Relaxed structures from a DFT study of Sc on W's site at the 1/2⟨111⟩ 71° mixed dislocation in W (Im-3m)

They can include metastable forms and reference structures, such as a clean host or a free molecule. Learned potentials proposed many of the starting structures, and made any amorphous part.

The defect in the dipole's cell (ScW608), relaxed in PBEsol with the first 420 atoms held:
609
Lattice="37.532 0 -0.4553 1.2473 31.2353 0.4388 0 0 8.1959" pbc="T T T"
W 36.922 8.81 -0.157
W 33.022 10.916 -0.154
W 36.726 13.341 -0.213
W 33.29 2.059 -0.055
W 29.279 4.149 -0.1
W 21.42 4.219 -0.142
W 37.208 4.397 -0.07
W 25.363 6.362 -0.116
W 33.159 6.452 -0.11
W 17.566 6.561 -0.118
W 29.231 8.595 -0.12
W 21.526 8.669 -0.101
W 25.385 10.83 -0.106
W 17.797 11.057 -0.054
W 29.192 13.066 -0.135
W 21.614 13.177 -0.065
W 37.399 0.061 0.01
W 13.908 8.953 -0.039
W 6.756 9.249 0.12
W 10.371 11.446 0.058
W 6.653 13.708 0.131
W 2.994 11.273 0.212
W 3.523 6.744 0.343
W 3.838 2.419 0.469
W 7.911 0.322 0.568
W 7.907 4.784 0.565
W 15.943 0.062 0.672
W 11.978 2.424 0.666
W 35.546 11.012 0.735
W 35.432 15.554 0.689
W 24.043 4.155 0.781
W 31.907 4.207 0.823
W 16.131 4.413 0.751
W 27.957 6.356 0.797
W 20.171 6.474 0.792
W 35.771 6.537 0.798
W 12.288 6.76 0.789
W 24.091 8.611 0.802
W 31.803 8.641 0.783
W 16.423 8.842 0.838
W 27.934 10.818 0.79
W 20.313 10.959 0.836
W 24.13 13.098 0.822
W 31.718 13.124 0.751
W 35.968 2.169 0.872
W 12.826 11.303 0.92
W 16.62 13.393 0.892
W 16.709 17.959 0.935
W 9.076 9.259 1.008
W 9.16 13.718 0.997
W 12.926 15.843 0.955
W 9.161 18.182 1.005
W 5.337 20.39 1.029
W 12.977 20.359 0.983
W 1.452 22.523 1.033
W 9.16 22.655 1.008
W 13.052 24.835 1.013
W 5.264 24.85 1.003
W 1.271 26.945 0.972
W 9.16 27.111 1.008
W 5.193 29.272 0.968
W 13.122 29.267 1.047
W 5.451 11.428 1.072
W 1.678 13.475 1.123
W 5.385 15.907 1.051
W 1.591 18.018 1.079
W 1.912 8.925 1.174
W 2.36 4.516 1.311
W 6.277 6.861 1.318
W 2.561 0.18 1.399
W 6.558 2.53 1.437
W 37.383 29.07 1.386
W 10.575 0.283 1.526
W 37.806 20.226 1.523
W 37.581 24.701 1.46
W 14.682 2.297 1.61
W 10.719 4.663 1.593
W 34.229 13.221 1.635
W 37.92 15.684 1.569
W 26.66 4.128 1.707
W 18.784 4.309 1.671
W 34.549 4.293 1.742
W 22.768 6.404 1.702
W 30.556 6.389 1.712
W 14.949 6.658 1.708
W 26.66 8.584 1.707
W 18.968 8.748 1.732
W 34.368 8.715 1.682
W 30.483 10.849 1.685
W 22.843 10.88 1.731
W 26.659 13.057 1.709
W 11.452 9.096 1.848
W 15.3 11.17 1.795
W 19.111 13.28 1.779
W 15.421 15.735 1.838
W 7.911 11.514 1.931
W 11.654 13.638 1.864
W 7.902 15.95 1.929
W 11.69 18.141 1.892
W 15.507 20.279 1.878
W 7.886 20.421 1.924
W 4.017 22.598 1.932
W 11.729 22.629 1.912
W 7.863 24.883 1.917
W 3.912 27.032 1.891
W 11.777 27.084 1.933
W 7.839 29.327 1.903
W 4.376 9.074 2.019
W 4.16 13.613 1.998
W 4.102 18.114 1.963
W 15.78 29.173 1.978
W 0.517 11.131 2.072
W 0.861 6.637 2.158
W 35.952 31.177 2.249
W 5.245 0.282 2.342
W 1.129 2.289 2.257
W 5.096 4.655 2.27
W 9.261 2.533 2.429
W 13.256 0.18 2.469
W 17.369 2.176 2.541
W 9.531 6.867 2.54
W 36.726 13.341 2.519
W 32.94 15.429 2.542
W 36.627 17.897 2.471
W 29.279 4.149 2.632
W 21.42 4.219 2.59
W 13.451 4.529 2.555
W 25.363 6.362 2.616
W 33.159 6.452 2.622
W 17.566 6.561 2.614
W 29.231 8.595 2.612
W 21.526 8.669 2.631
W 36.922 8.81 2.575
W 25.385 10.83 2.626
W 33.022 10.916 2.578
W 29.192 13.066 2.597
W 37.399 0.061 2.742
W 33.29 2.059 2.677
W 37.208 4.397 2.662
W 13.908 8.953 2.693
W 17.797 11.057 2.678
W 21.614 13.177 2.667
W 14.137 13.515 2.74
W 17.91 15.619 2.723
W 10.371 11.446 2.79
W 10.42 15.925 2.807
W 14.206 18.062 2.78
W 6.628 18.173 2.849
W 10.435 20.409 2.82
W 6.588 22.644 2.835
W 14.294 22.57 2.815
W 2.66 24.786 2.824
W 10.456 24.877 2.831
W 6.541 27.09 2.815
W 2.529 29.18 2.769
W 10.478 29.326 2.844
W 6.756 9.249 2.852
W 2.994 11.273 2.944
W 6.653 13.708 2.863
W 2.88 15.809 2.904
W 2.798 20.323 2.869
W 14.401 27.02 2.856
W 3.523 6.744 3.075
W 3.838 2.419 3.201
W 7.911 0.322 3.3
W 7.907 4.784 3.297
W 15.943 0.062 3.404
W 11.978 2.424 3.398
W 35.432 15.554 3.421
W 24.043 4.155 3.513
W 16.131 4.413 3.483
W 27.957 6.356 3.529
W 20.171 6.474 3.524
W 35.771 6.537 3.53
W 12.288 6.76 3.521
W 24.091 8.611 3.534
W 31.803 8.641 3.515
W 27.934 10.818 3.522
W 35.546 11.012 3.467
W 31.718 13.124 3.483
W 35.968 2.169 3.604
W 31.907 4.207 3.555
W 16.423 8.842 3.57
W 20.313 10.959 3.568
W 24.13 13.098 3.554
W 16.62 13.393 3.624
W 9.076 9.259 3.741
W 12.826 11.303 3.652
W 9.16 13.718 3.729
W 12.926 15.843 3.687
W 16.709 17.959 3.667
W 9.161 18.182 3.737
W 12.977 20.359 3.715
W 9.16 22.655 3.74
W 13.052 24.835 3.745
W 5.264 24.85 3.735
W 1.271 26.945 3.704
W 9.16 27.111 3.74
W 5.193 29.272 3.7
W 5.451 11.428 3.804
W 5.385 15.907 3.783
W 1.591 18.018 3.811
W 5.337 20.39 3.761
W 1.452 22.523 3.765
W 13.122 29.267 3.779
W 1.912 8.925 3.906
W 1.678 13.475 3.855
W 2.36 4.516 4.043
W 6.277 6.861 4.05
W 2.561 0.18 4.131
W 37.383 29.07 4.118
W 6.558 2.53 4.169
W 37.581 24.701 4.192
W 10.576 0.283 4.258
W 14.682 2.297 4.342
W 10.719 4.663 4.325
W 37.92 15.684 4.301
W 37.806 20.226 4.255
W 26.66 4.128 4.439
W 18.784 4.309 4.403
W 22.768 6.404 4.434
W 30.556 6.389 4.444
W 14.949 6.658 4.44
W 26.66 8.584 4.439
W 34.368 8.715 4.414
W 30.483 10.849 4.417
W 26.659 13.057 4.441
W 34.229 13.221 4.367
W 34.549 4.293 4.474
W 18.968 8.748 4.464
W 22.843 10.88 4.463
W 15.3 11.17 4.526
W 19.111 13.28 4.511
W 11.452 9.096 4.58
W 11.655 13.638 4.596
W 15.421 15.735 4.57
W 11.69 18.141 4.624
W 15.507 20.279 4.61
W 11.729 22.629 4.644
W 7.863 24.883 4.649
W 3.912 27.032 4.623
W 7.839 29.327 4.635
W 7.911 11.514 4.663
W 4.16 13.613 4.73
W 7.902 15.95 4.661
W 4.102 18.114 4.695
W 7.886 20.421 4.656
W 4.017 22.598 4.664
W 11.777 27.084 4.665
W 15.78 29.173 4.71
W 4.376 9.074 4.751
W 0.517 11.131 4.804
W 0.861 6.637 4.89
W 1.129 2.289 4.989
W 5.096 4.655 5.002
W 35.952 31.177 4.981
W 5.245 0.282 5.074
W 13.256 0.18 5.201
W 9.261 2.533 5.161
W 36.627 17.897 5.203
W 17.369 2.176 5.273
W 21.42 4.219 5.322
W 13.451 4.529 5.287
W 25.363 6.362 5.348
W 17.566 6.561 5.346
W 9.53 6.866 5.272
W 29.231 8.595 5.344
W 36.922 8.81 5.307
W 33.022 10.916 5.31
W 29.192 13.066 5.329
W 36.726 13.341 5.251
W 32.94 15.429 5.274
W 33.29 2.059 5.409
W 29.279 4.149 5.364
W 37.207 4.397 5.394
W 33.159 6.452 5.354
W 21.526 8.669 5.363
W 13.908 8.953 5.425
W 25.385 10.83 5.358
W 17.797 11.057 5.41
W 21.614 13.177 5.399
W 37.399 0.061 5.474
W 10.371 11.446 5.522
W 14.137 13.515 5.472
W 17.91 15.619 5.455
W 10.42 15.925 5.539
W 14.206 18.062 5.511
W 14.294 22.57 5.547
W 6.541 27.09 5.547
W 2.529 29.18 5.501
W 6.756 9.249 5.584
W 6.653 13.708 5.595
W 2.88 15.809 5.636
W 6.628 18.173 5.581
W 2.798 20.323 5.601
W 10.435 20.409 5.552
W 6.588 22.644 5.567
W 2.66 24.786 5.556
W 10.456 24.877 5.563
W 14.401 27.02 5.588
W 10.478 29.326 5.576
W 2.994 11.273 5.676
W 3.523 6.744 5.807
W 3.838 2.419 5.933
W 7.911 0.322 6.032
W 7.907 4.784 6.029
W 15.943 0.062 6.136
W 11.978 2.424 6.13
W 24.043 4.155 6.245
W 16.131 4.413 6.215
W 31.803 8.641 6.246
W 35.546 11.012 6.199
W 31.718 13.124 6.215
W 35.432 15.554 6.153
W 35.968 2.169 6.336
W 31.907 4.207 6.287
W 27.957 6.356 6.261
W 20.171 6.474 6.256
W 35.771 6.537 6.262
W 12.288 6.76 6.253
W 24.091 8.611 6.266
W 16.423 8.842 6.302
W 27.934 10.818 6.254
W 20.313 10.959 6.3
W 24.13 13.098 6.286
W 12.826 11.303 6.384
W 16.62 13.393 6.356
W 12.926 15.843 6.419
W 16.709 17.959 6.399
W 12.977 20.359 6.447
W 1.271 26.945 6.436
W 5.193 29.272 6.432
W 9.076 9.26 6.472
W 5.451 11.428 6.536
W 9.16 13.718 6.46
W 5.385 15.907 6.515
W 1.591 18.018 6.543
W 9.161 18.182 6.469
W 5.337 20.39 6.493
W 1.452 22.523 6.497
W 9.16 22.655 6.472
W 13.052 24.835 6.477
W 5.264 24.85 6.467
W 9.16 27.111 6.472
W 13.122 29.267 6.511
W 1.912 8.925 6.638
W 1.678 13.475 6.587
W 2.36 4.516 6.775
W 6.277 6.861 6.782
W 2.561 0.18 6.863
W 6.558 2.53 6.901
W 37.581 24.701 6.924
W 37.383 29.07 6.85
W 10.575 0.283 6.99
W 37.92 15.684 7.033
W 37.806 20.226 6.987
W 14.682 2.297 7.074
W 18.784 4.309 7.135
W 10.719 4.663 7.057
W 34.368 8.715 7.146
W 30.483 10.849 7.149
W 34.229 13.221 7.099
W 26.66 4.128 7.171
W 34.549 4.293 7.206
W 22.768 6.404 7.166
W 30.556 6.389 7.176
W 14.949 6.658 7.172
W 26.66 8.584 7.171
W 18.968 8.748 7.196
W 22.843 10.88 7.195
W 26.659 13.057 7.173
W 19.111 13.28 7.243
W 11.452 9.096 7.312
W 15.3 11.17 7.259
W 11.654 13.638 7.328
W 15.421 15.735 7.302
W 15.507 20.279 7.342
W 7.911 11.514 7.395
W 7.902 15.95 7.393
W 4.102 18.114 7.427
W 11.69 18.141 7.356
W 7.886 20.421 7.388
W 4.017 22.598 7.396
W 11.729 22.629 7.376
W 7.863 24.883 7.381
W 3.912 27.032 7.355
W 11.777 27.084 7.397
W 15.78 29.173 7.442
W 7.839 29.327 7.367
W 4.376 9.074 7.483
W 0.517 11.131 7.536
W 4.16 13.613 7.462
W 0.861 6.637 7.622
W 1.129 2.289 7.721
W 5.096 4.655 7.734
W 35.952 31.177 7.713
W 5.245 0.282 7.806
W 13.256 0.18 7.933
W 9.261 2.532 7.893
W 36.627 17.897 7.935
W 17.369 2.176 8.005
W 13.451 4.529 8.019
W 9.531 6.866 8.004
W 32.94 15.429 8.006
W 14.137 13.515 8.204
W 17.91 15.619 8.187
W 14.206 18.062 8.244
W 2.529 29.18 8.234
W 10.42 15.925 8.271
W 6.628 18.173 8.313
W 2.798 20.323 8.333
W 10.435 20.409 8.284
W 6.588 22.644 8.299
W 14.294 22.57 8.279
W 2.66 24.786 8.288
W 10.456 24.877 8.295
W 14.401 27.02 8.32
W 6.541 27.09 8.279
W 10.478 29.326 8.308
W 2.88 15.809 8.368
W 25.341 1.913 -0.128
Sc 26.468 24.337 0.198
W 22.37 26.706 0.157
W 22.567 31.056 0.247
W 26.564 28.71 0.294
W 30.579 30.962 0.374
W 30.75 26.597 0.455
W 34.696 28.953 0.458
W 35.301 20.108 0.64
W 34.963 24.602 0.555
W 20.04 2.065 0.736
W 31.66 17.63 0.714
W 31.433 22.173 0.683
W 27.981 1.914 0.813
W 27.92 15.286 0.783
W 24.161 17.59 0.848
W 27.908 19.714 0.782
W 20.398 15.502 0.875
W 20.516 20.065 0.918
W 24.354 22.132 0.867
W 16.851 22.491 0.981
W 20.867 24.579 1.011
W 17.037 26.93 1.043
W 25.095 26.598 1.144
W 21.141 28.94 1.103
W 25.246 30.954 1.19
W 29.282 28.726 1.294
W 33.263 31.064 1.317
W 29.583 24.395 1.41
W 33.47 26.727 1.406
W 33.904 22.315 1.535
W 34.141 17.765 1.59
W 30.363 19.821 1.637
W 22.699 1.972 1.667
W 30.628 1.97 1.748
W 30.437 15.332 1.662
W 26.66 17.512 1.715
W 26.714 21.934 1.712
W 22.892 15.391 1.757
W 19.198 17.844 1.821
W 22.99 19.931 1.793
W 19.394 22.396 1.876
W 23.538 24.479 1.922
W 15.65 24.766 1.923
W 19.689 26.825 1.963
W 23.846 28.806 2.045
W 19.878 31.177 2.042
W 27.937 26.472 2.167
W 27.913 30.919 2.152
W 36.148 26.842 2.33
W 31.993 28.83 2.252
W 36.429 22.428 2.415
W 32.31 24.498 2.372
W 32.821 19.97 2.499
W 25.341 1.913 2.604
W 25.4 15.309 2.638
W 29.168 17.528 2.579
W 29.045 22.011 2.582
W 21.679 17.719 2.704
W 25.442 19.77 2.654
W 18.021 20.182 2.768
W 21.904 22.283 2.757
W 18.252 24.678 2.832
W 22.365 26.706 2.893
W 18.453 29.062 2.905
W 26.3 24.373 2.976
W 26.57 28.71 3.028
W 22.565 31.059 2.979
W 30.581 30.965 3.108
W 30.747 26.598 3.189
W 34.695 28.953 3.191
W 34.962 24.602 3.287
W 31.66 17.63 3.446
W 35.301 20.108 3.372
W 31.432 22.173 3.417
W 27.981 1.916 3.544
W 20.041 2.064 3.468
W 27.92 15.285 3.515
W 27.911 19.715 3.512
W 20.398 15.501 3.607
W 24.161 17.589 3.579
W 20.515 20.066 3.649
W 24.356 22.137 3.6
W 16.851 22.491 3.714
W 20.87 24.58 3.741
W 17.036 26.931 3.775
W 21.14 28.943 3.833
W 25.1 26.586 3.863
W 25.245 30.955 3.921
W 29.271 28.715 4.022
W 33.265 31.064 4.049
W 29.574 24.39 4.139
W 33.47 26.727 4.137
W 34.141 17.765 4.322
W 33.905 22.314 4.268
W 22.699 1.971 4.4
W 30.437 15.332 4.394
W 26.661 17.512 4.447
W 30.364 19.819 4.37
W 26.731 21.929 4.428
W 30.628 1.969 4.481
W 22.892 15.39 4.489
W 22.988 19.928 4.522
W 19.198 17.844 4.553
W 19.393 22.396 4.608
W 23.521 24.477 4.659
W 15.65 24.766 4.655
W 19.689 26.825 4.696
W 23.847 28.809 4.781
W 19.877 31.177 4.775
W 27.932 26.458 4.891
W 27.915 30.917 4.885
W 31.991 28.832 4.985
W 36.43 22.427 5.146
W 32.31 24.497 5.103
W 36.148 26.842 5.062
W 32.823 19.969 5.231
W 25.342 1.912 5.336
W 29.168 17.526 5.31
W 29.051 22.01 5.322
W 25.4 15.309 5.37
W 21.679 17.718 5.436
W 25.434 19.767 5.379
W 18.022 20.182 5.5
W 21.908 22.28 5.484
W 26.302 24.333 5.575
W 18.252 24.678 5.564
W 22.369 26.712 5.62
W 18.453 29.062 5.637
W 22.565 31.058 5.71
W 26.56 28.711 5.751
W 30.583 30.969 5.837
W 30.753 26.595 5.912
W 34.696 28.953 5.922
W 34.965 24.601 6.019
W 35.301 20.108 6.104
W 20.041 2.065 6.201
W 27.919 15.285 6.247
W 31.66 17.63 6.178
W 27.906 19.716 6.245
W 31.436 22.172 6.151
W 27.981 1.915 6.277
W 20.398 15.502 6.339
W 24.161 17.589 6.311
W 24.358 22.14 6.334
W 20.515 20.065 6.382
W 16.851 22.491 6.446
W 20.873 24.58 6.474
W 17.036 26.931 6.507
W 25.118 26.55 6.596
W 21.14 28.942 6.566
W 25.246 30.954 6.654
W 29.274 28.714 6.754
W 33.264 31.064 6.782
W 29.572 24.396 6.872
W 33.47 26.727 6.87
W 33.907 22.314 6.999
W 22.699 1.97 7.132
W 30.437 15.331 7.126
W 34.141 17.765 7.054
W 30.363 19.818 7.101
W 26.727 21.903 7.143
W 30.629 1.971 7.212
W 22.892 15.391 7.222
W 26.659 17.512 7.179
W 19.198 17.844 7.285
W 22.987 19.926 7.254
W 19.395 22.396 7.339
W 23.509 24.47 7.382
W 15.649 24.765 7.387
W 19.691 26.825 7.427
W 23.844 28.812 7.508
W 19.878 31.176 7.507
W 27.988 26.534 7.603
W 27.912 30.918 7.616
W 31.993 28.83 7.714
W 32.315 24.497 7.835
W 36.148 26.842 7.794
W 36.43 22.427 7.879
W 29.167 17.529 8.042
W 32.822 19.97 7.963
W 29.039 22.009 8.05
W 25.4 15.309 8.102
W 25.437 19.768 8.116
W 21.68 17.719 8.169
W 18.022 20.182 8.232
W 21.903 22.278 8.218
W 18.254 24.678 8.294
W 18.452 29.062 8.369
